{"compound": "HfSn₄S₄Se₆", "space_group": "P3m1, #156", "method": "HSE06+D3", "crystal density [g/cm3]": 5.524, "average nearest-neighbour interatomic distance [angstrom]": 2.622, "length of lattice vector a [angstrom]": 3.735, "c [angstrom]": 31.23, "Hf-site bond length averaged over the 6 nearest neighbours [angstrom]": 2.610}
{"compound": "Co4Ag3Al", "space_group": "Cm", "method": "PBEsol", "crystal density [g/cm3]": 9.248, "average nearest-neighbour interatomic distance [angstrom]": 2.485, "length of lattice vector a [angstrom]": 8.985, "b-axis lattice constant [angstrom]": 2.748, "c [angstrom]": 8.919, "conventional-cell β [deg]": 107.0}
{"compound": "AlInSbAs", "space_group": "R3m, #160", "method": "r²SCAN", "crystal density [g/cm3]": 4.857, "average nearest-neighbour interatomic distance [angstrom]": 2.634, "length of lattice vector a [angstrom]": 4.334, "c [angstrom]": 42.68, "Sb-site bond length averaged over the 4 nearest neighbours [angstrom]": 2.695}
{"compound": "BiAg", "space_group": "Cmcm, #63", "method": "r²SCAN", "crystal density [g/cm3]": 10.73, "average nearest-neighbour interatomic distance [angstrom]": 2.915, "length of lattice vector a [angstrom]": 4.144, "b-axis lattice constant [angstrom]": 10.83, "c [angstrom]": 4.372, "Bi-site bond length averaged over the 7 nearest neighbours [angstrom]": 3.095}
{"compound": "Ni₂Au₃Ba", "space_group": "P6/mmm, #191", "method": "PBEsol", "crystal density [g/cm3]": 12.64, "average nearest-neighbour interatomic distance [angstrom]": 2.713, "length of lattice vector a [angstrom]": 5.590, "c [angstrom]": 4.103, "Au-site bond length averaged over the 8 nearest neighbours [angstrom]": 2.703}
{"compound": "Al₂Cd₂Se₃Te₂", "space_group": "P3̄m1, #164", "method": "HSE06+D3", "crystal density [g/cm3]": 5.206, "average nearest-neighbour interatomic distance [angstrom]": 2.546, "length of lattice vector a [angstrom]": 4.111, "c [angstrom]": 16.80, "Cd-site bond length averaged over the 6 nearest neighbours [angstrom]": 2.819}
{"compound": "AlCuMg₂Te₄", "space_group": "I4̄2m, #121", "method": "PBEsol", "crystal density [g/cm3]": 4.502, "average nearest-neighbour interatomic distance [angstrom]": 2.638, "length of lattice vector a [angstrom]": 6.178, "c [angstrom]": 12.55, "Cu-site bond length averaged over the 4 nearest neighbours [angstrom]": 2.585}
{"compound": "TlSbF₄", "space_group": "C2, #5", "method": "r²SCAN", "crystal density [g/cm3]": 5.830, "average nearest-neighbour interatomic distance [angstrom]": 2.117, "Tl-site bond length averaged over the 8 nearest neighbours [angstrom]": 2.923}
{"compound": "Cu₃V₂", "space_group": "I4/mmm, #139", "method": "r²SCAN", "crystal density [g/cm3]": 7.987, "average nearest-neighbour interatomic distance [angstrom]": 2.521, "length of lattice vector a [angstrom]": 2.521, "c [angstrom]": 19.14, "Cu-site bond length averaged over the 12 nearest neighbours [angstrom]": 2.576}
{"compound": "Ga₂CS", "space_group": "P4̄m2, #115", "method": "r²SCAN", "crystal density [g/cm3]": 4.834, "average nearest-neighbour interatomic distance [angstrom]": 2.095, "length of lattice vector a [angstrom]": 3.489, "c [angstrom]": 5.178, "Ga-site bond length averaged over the 2 nearest neighbours [angstrom]": 2.003}
{"compound": "Cu₄Ti₃SiGe", "space_group": "P6̄2m, #189", "method": "r²SCAN", "crystal density [g/cm3]": 6.676, "average nearest-neighbour interatomic distance [angstrom]": 2.429, "length of lattice vector a [angstrom]": 6.116, "c [angstrom]": 7.654}
{"compound": "Ta₃Si₅C₈", "space_group": "P3m1, #156", "method": "r²SCAN", "crystal density [g/cm3]": 6.833, "average nearest-neighbour interatomic distance [angstrom]": 1.939, "length of lattice vector a [angstrom]": 3.183, "c [angstrom]": 21.58, "Ta-site bond length averaged over the 4 nearest neighbours [angstrom]": 2.074}